Simulation summary

Formula  Symmetry  System  Method  Result  experiment
monoclinic S2 Se6 Sn3 Ta1  P2/m, #10  free-standing 2D crystal, 2L  r2SCAN+D3(BJ)  mean distance to the nearest neighbour 2.596 Å; height between the outermost atoms 9.471 Å; mean spacing of the layers 6.161 Å  -
monoclinic zirconia  C2/m, #12  (001) surface, film thickness 13.0 Å  HSE06  surface energy 1.3 J/m²  ZrO2 (monoclinic, P21/c): mean surface energy = 1.9 J/m² (surface enthalpy, derived from experimental data)
monoclinic Pt1 S6 Sn1 V1  Cm, #8  free-standing 2D crystal, 2L  HSE06+D3(BJ)  largest spin moment on one atom 1.119 μB  -
monoclinic Cr1 Mo2 N6 Ta2 W1  Cm, #8  -  PET-OMat-S (machine-learned potential)  volume 10 Å³ per atom  -
rhombohedral Hf3 N7 Ti4  R-3m, #166  -  PBEsol  density of states within about 0.4 eV of the Fermi level 0.359 states/eV per atom  -
Ti2PS2  R-3m  -  rVV10  formation energy -1.3 eV per atom  -
monoclinic calcium orthovanadate  C2/m, #12  Sn_V, site fraction 1/8  HSE06  calculated widest gap near the Fermi level 2.905 eV; calculated gap between filled and empty levels 2.231 eV; net spin moment of the cell 1 μB; largest spin moment on one atom 0.831 μB  undoped Ca3V2O8 (R3c): optical gap = 3.5 eV (fundamental absorption boundary, optical absorption)
orthorhombic Al1 Au4 Pd1  Amm2, #38  (010) surface, film thickness 6.0 Å  N12  calculated band gap 0.0 eV  -